Computed values

Compound, Functional, Remark, Electron barrier [eV], Hole barrier [eV]
SrHg(110)/Al2TiO5(010) stack, r²SCAN+rVV10 with HSE06 band edges, this method failed a lab check: a barrier's change between two metals on one substrate, 0.42, 4.30
IrO2(110)/tetragonal BaTiO3(100) stack, r²SCAN+rVV10 with HSE06 band edges, this method failed a lab check: a barrier's change between two metals on one substrate, 1.26, 2.02
NiSi2(110)/MgS(100) stack, r²SCAN+rVV10 with HSE06 band edges, this method failed a lab check: a barrier's change between two metals on one substrate, 1.94, 1.89
Ti2GaN(10-11)/BAs(110) stack, r²SCAN+rVV10 with HSE06 band edges, this method failed a lab check: a barrier's change between two metals on one substrate, 1.27, 0.48